We ran PET-OMAD-S (machine-learned potential) on trigonal ScInAlN3 (P-3m1) (remark: without LO-TO splitting) and found that its maximum zone-center phonon frequency (no LO-TO splitting) is 683 cm⁻¹.
When tetragonal HfNb5CN5 (P4mm) is calculated with PET-OMat-S (machine-learned potential), the second-order elastic constant C11 is 459.1 GPa, the second-order elastic constant C12 is 276.4 GPa, the second-order elastic constant C13 is 122.4 GPa, the second-order elastic constant C33 is 489.8 GPa and the second-order elastic constant C44 is -108.6 GPa.